Computed values

Within r²SCAN, Fe3 Ga2 Si4 (Cmcm) is found to have a mean atomic volume of 12.3 A^3/atom.
Al2 Be1 Te4 (I4̄) was studied in the study of doping limits (r2SCAN, against HSE06's band edges), where its n-type doping limit (E_CBM − E_F) equals 0.71 eV and its p-type doping limit relative to the valence band maximum equals 0.58 eV.
Within r²SCAN, copper metavanadate (CuV₂O₆) (P1̄) is found to have a density of 3.93 g/cm³, an energy above the lowest-energy combination of other phases of -5 meV atom⁻¹ and a crystal binding energy relative to isolated atoms of 5.49 eV per atom.
Within r2SCAN+rVV10, the cubic lead titanate(100) surface is found to have a surface energy of 1.04 J/m2.